crystal  space group  case  theory  calculated bandgap energy [eV]  lab value
RbNaMgO<sub>2</sub> (0 0 1) surface  C2/c  9.3 Å film  HLE16  2.61  -
La<sub>3</sub>Cu (1 0 0) surface  Pnma  7.0 Å film  HSE  0.00  -
CaZn<sub>2</sub>O<sub>3</sub>  Immm  -  r²SCAN  1.80  -
SrPd<sub>2</sub>InSn  -  (100)-cut slab, about 9 Å thick (on the ordered crystal's own axes), with Si for the outermost Sn  HSE  0.00  -
Cd<sub>3</sub>Se<sub>2</sub>Te (0 1 0) surface  Imm2  19.8 Å film  HSE  1.60  -
FeRh<sub>2</sub>Co (1 0 0) surface  I-4m2  3.6 Å film  BLYP  0.00  -
FrRuF6  R-3m  -  HLE17  2.30  -
BaTiO3  C2/c  (010) surface, 10.8 Å film  HSE  5.11  bulk BaTiO3 (perovskite, P4mm): band gap 3.3 eV (approximate)
Hf<sub>2</sub>Co<sub>3</sub>Si<sub>4</sub>  P2<sub>1</sub>/c  -  HSE  0.00  -
Ni<sub>6</sub>BSn<sub>2</sub>  Fm-3m  -  HSE  0.00  -
LaScLu<sub>2</sub>S<sub>6</sub>  Pmn2<sub>1</sub>  -  r²SCAN  2.29  -
Co4NiCu  P3m1  (11-20) surface, 4.9 Å film  HSE  0.00  -
WPt<sub>5</sub>  Cmmm  -  r2SCAN+SOC  0.00  -
YSiO (11-20) surface  R-3m  9.4 Å film  rev-vdW-DF2  0.00  -
Ba8AuIn2  C2/m  -  HSE  0.00  -
Au2Cu3Al2  -  (001) film, about 13 Å thick (on the ordered crystal's own axes)  HISS  0.00  -